Computed values

* Cd4Sb3AsBr4 (Cm): MS1 (remark: doubtful: it includes the strain energy of another functional's geometry) ΔH_mix relative to CdSbBr (P21/m) and CdAsBr (P21/m) -1.226 meV per atom